Simulation summary

Task: estimate the PBEsol result for a nanosheet of Ge₂SSe (uniaxial strain ε_xx = +1%, x ∥ shortest lattice vector).
Answer: lowest optical-branch frequency at the BZ center (negative for an imaginary mode) 70.20 cm⁻¹

Q: What does SevenNet-0 (machine-learned potential) give for SnSi₂Ge₃ in Imm2 (under uniaxial strain of +0.5% in the [001] direction)?
A: The lowest optical-branch frequency at the BZ center (negative for an imaginary mode) is 67.03 cm⁻¹.

Task: estimate the PBE+D3(BJ) result for NbPI in P6̄m2.
Answer: lowest optical-branch frequency at the BZ center (negative for an imaginary mode) 22.93 cm⁻¹

Q: What does LDA give for antifluorite Mg2Sn in Fm-3m?
A: The lowest optical-branch frequency at the BZ center (negative for an imaginary mode) is 196.4 cm⁻¹.

Task: estimate the MACE-MPA-0 (machine-learned potential) result for palladium cobalt germanide (PdCoGe₂) in Pmm2.
Answer: lowest optical-branch frequency at the BZ center (negative for an imaginary mode) 88.33 cm⁻¹

Task: estimate the PET-OMat-S (machine-learned potential) result for ReO3-type WO₃ (-0.8% biaxial strain parallel to (110)).
Answer: lowest optical-branch frequency at the BZ center (negative for an imaginary mode) 47.30 cm⁻¹

Task: estimate the PBE result for Cd₂AsCl in R3m.
Answer: lowest optical-branch frequency at the BZ center (negative for an imaginary mode) 22.25 cm⁻¹

Task: estimate the rev-vdW-DF2 result for rock-salt PbSe in Fm3̄m (under uniaxial strain of +3% in the [110] direction).
Answer: lowest optical-branch frequency at the BZ center (negative for an imaginary mode) 22.28 cm⁻¹